* [Ti(H2O)6]³⁺ complex in water, octahedral, doublet: B3LYP-D4/C-PCM with 12 explicit outer waters mean bond length from Ti to water 2.066 Å, mean number of hydrogen bonds donated to the outer waters 11.5, mean number of hydrogen bonds accepted from the outer waters 1